DFT results

| Compound | Theory | Longest Ti–Cl bond in the adsorbed species [Å] |
|---|---|---|
| Ti(CH2)Cl3 adsorbed on N/Ti-terminated TiN(100) | rev-vdW-DF2 | 2.48 |